DFT results

According to DFT-r2SCAN, LuBiO₃ in R3̄, rhombohedral (external pressure of 2 GPa) has a total (electronic + ionic) dielectric constant of 27. According to DFT-PBEsol, Ga₄AlAs₄N in P1, triclinic has a calculated electronic band gap of 0.6 eV. At the DFT (LDA) level, Mn2CoGe in F-43m (remark: doubtful) shows a density of states N(E) averaged over approximately EF ± 0.2 eV of 1.033 states/eV per atom, a Fermi velocity averaged over the Fermi surface of 1.143 10⁵ m/s, a spin polarisation near the Fermi level of 76.14 % and a maximum local spin moment of 2.919 μB. According to DFT-HSE06, Rb₂K₂Ag₂AsP in Pm, monoclinic has a maximum zone-centre vibrational frequency of the computational cell of 284.0 1/cm and an enthalpy of mixing ΔH_mix from the P21/m end members RbKAgP and RbKAgAs of 0.730 meV atom⁻¹. According to DFT-PBEsol, LaIrRh in Imma, orthorhombic (remark: without LO-TO splitting) has an ω_max(Γ) of 228 1/cm. According to DFT-HSE06, La₃Te₂S in P3̄m1, trigonal (external pressure of 4 GPa) has an atomic volume of 29 Å3/atom. At the BEEF-vdW level, 3R-TaSe2 in R3m shows a lowest optical phonon frequency at Γ (imaginary shown as negative) of 129.7 1/cm. According to DFT-HSE06, LaBrClI in Pm (+2.25% shear strain between [100] and [010]) has a calculated electronic band gap of 3.9 eV. According to DFT-PBEsol, CGeSi4 in Cm has a S-wave velocity of the polycrystalline material of 4.673 km s⁻¹ and an elastic-constant Debye temperature TD of 604.0 K. At the DFT-r2SCAN level, LaYV₂O₈ in I4̄m2, tetragonal shows an atomic volume of 14 Å3/atom. According to DFT-r2SCAN, ordered Cs₂Se₀.₅S₂.₅ in Cm, monoclinic has a hole eff. mass (directional harmonic avg.) of 3.474 m₀. At the DFT-r2SCAN level, BaTiPb₂O₆ in P4mm, tetragonal shows an effective mass of electrons of 0.26 m₀.